DFT results

Q: What does PBEsol give for the (100) face of yttrium silver sulfide YAgS₂ (space group C2) (slab thickness = 10.0 Å)?
A: The EA is 4.32 eV.

Q: What does WC give for a (001)-oriented slab of Pb₃S₂Br₂ (thickness ≈ 8 Å, indices referred to the ordered cell, I substituted for the outermost Br)?
A: The EA is 3.52 eV.

Task: estimate the PBEsol result for a Sn-on-Sb substitution in a sheet of BiSbSeTe₂ (1 out of 7) (remark: doubtful).
Answer: EA 4.87 eV

Task: estimate the HISS result for a Bi-on-Se substitution in a sheet of Sn₂S₃Se (1 out of 6) (remark: doubtful).
Answer: EA 5.80 eV